First-principles data

compound	space group	method	remark	result
LiLaO2	P4/nmm	GGA-PBEsol	doubtful	hole effective mass mh* harmonically averaged over directions 1.827 m0
Nb6CuAs2	P-62m	MS-PBEl	-	density of states within about 0.4 eV of the Fermi energy 0.797 states/eV per atom